{"compound": "RuO2", "space_group": "I41/amd", "method": "r2SCAN", "total magnetic moment per atom [μB/atom]": 0.00}
{"compound": "Pr₂MnTiO₆", "space_group": "P2₁/c", "method": "r2SCAN+U", "remark": "4f moments left out", "total magnetic moment per atom [μB/atom]": 0.00}
{"compound": "chalcopyrite CdSiAs2", "space_group": "I-42d", "method": "HSE06+D3", "total magnetic moment per atom [μB/atom]": 0.00}
{"compound": "TbZrB₄", "space_group": "P6/mmm", "method": "r2SCAN", "remark": "4f moments left out", "total magnetic moment per atom [μB/atom]": 0.00}
{"compound": "Sn₅Se₆", "space_group": "C2/m", "method": "vdW-DF-cx", "total magnetic moment per atom [μB/atom]": 0.00}
{"compound": "Sc₃N₂S", "space_group": "P-3m1", "method": "r2SCAN", "total magnetic moment per atom [μB/atom]": 0.00}
{"compound": "CaPb₂RuO₆", "space_group": "R-3", "method": "r2SCAN", "total magnetic moment per atom [μB/atom]": 0.20}
{"compound": "LaHg₂Bi", "space_group": "P4/mmm", "method": "PBEsol", "total magnetic moment per atom [μB/atom]": 0.00}
{"compound": "SmFe₄Al₈", "space_group": "I4/mmm", "method": "r2SCAN", "remark": "4f moments left out; the magnetic order is undecided", "total magnetic moment per atom [μB/atom]": 0.56}
{"compound": "SrHf₄N₆", "space_group": "Cmcm", "method": "r2SCAN+rVV10", "total magnetic moment per atom [μB/atom]": 0.00}
{"compound": "BaMg₂V₂O₈", "space_group": "I4₁/acd", "method": "r2SCAN+U", "total magnetic moment per atom [μB/atom]": 0.00}
{"compound": "Cu₄Mo₅O₁₇", "space_group": "P-1", "method": "r2SCAN+U", "total magnetic moment per atom [μB/atom]": 0.00}
{"compound": "CaZn₂As₂", "space_group": "P-3m1", "method": "r2SCAN+rVV10", "total magnetic moment per atom [μB/atom]": 0.00}
{"compound": "antimony trisulfide", "space_group": "Fd-3m", "method": "HSE06+D3", "total magnetic moment per atom [μB/atom]": 0.00}
{"compound": "Sr₂Au₅Zn₅", "space_group": "Cmmm", "method": "r2SCAN", "total magnetic moment per atom [μB/atom]": 0.00}
{"compound": "Lu₁₁Sn₁₀", "space_group": "I4/mmm", "method": "r2SCAN", "total magnetic moment per atom [μB/atom]": 0.00}
{"compound": "NaCl·H₂O", "space_group": "Pmma", "method": "rev-vdW-DF2", "total magnetic moment per atom [μB/atom]": 0.00}
{"compound": "NbVCo", "space_group": "Cmcm", "method": "r2SCAN", "remark": "the magnetic order is undecided", "total magnetic moment per atom [μB/atom]": 0.00}
{"compound": "Sc₁₂Ni₆Bi", "space_group": "Im-3", "method": "r2SCAN", "total magnetic moment per atom [μB/atom]": 0.00}
{"compound": "CaSn₃", "space_group": "Pm-3m", "method": "r2SCAN", "total magnetic moment per atom [μB/atom]": 0.00}
{"compound": "Tl₁₂Sb", "space_group": "Im-3", "method": "r2SCAN", "total magnetic moment per atom [μB/atom]": 0.00}
{"compound": "TaMn3Pd12", "space_group": "I4/mmm", "method": "r2SCAN", "total magnetic moment per atom [μB/atom]": 0.00}
{"compound": "Hf₂AgN", "space_group": "P6₃/mmc", "method": "HSE06", "total magnetic moment per atom [μB/atom]": 0.00}
{"compound": "YMn4In4Al4", "space_group": "I4/mmm", "method": "r2SCAN", "total magnetic moment per atom [μB/atom]": 1.02}